Calculated properties

GaAlO3 (R32, no. 155) | DFT (r2SCAN) | Fröhlich α for holes: 4.4 | electron polaron coupling constant α: 1.5
rhombohedral B4C | DFT (r2SCAN) | Fröhlich α for holes: 0.13 | electron polaron coupling constant α: 0.15
monoclinic Y2O3 (C2/m) | DFT (r2SCAN) | Fröhlich α for holes: 4.9 | electron polaron coupling constant α: 3.2
Hg3BeTe4 (I-42m) | DFT (r2SCAN) | Fröhlich α for holes: 0.61 | electron polaron coupling constant α: 0.24